PET-OMat-S (machine-learned potential) run on Mg2PbHg4Se7 (R3m) finished: V/N = 30.9 Å^3/atom
HSE06+D3(BJ) run on CrIrTe (Cmcm, orthorhombic), at 4 GPa finished: V/N = 17.6 Å^3/atom
MACE-MPA-0 (machine-learned potential) run on SnBi2ZrO6 (R3) finished: V/N = 16.4 Å^3/atom
DFT-r2SCAN run on AgAuCu4 (C2/m, monoclinic), -1.5% uniaxial strain along [010] finished: V/N = 13.5 Å^3/atom